Simulation summary

Calculations on a sheet of CrGeTe3 (#148) (number of layers: 2) with rev-vdW-DF2 yield an electron affinity χ of 4.9 eV.
With PBE, we obtain for the (010) facet of AsGaInP (#6) (d_slab = 18.3 Å) an electron affinity χ of 3.9 eV.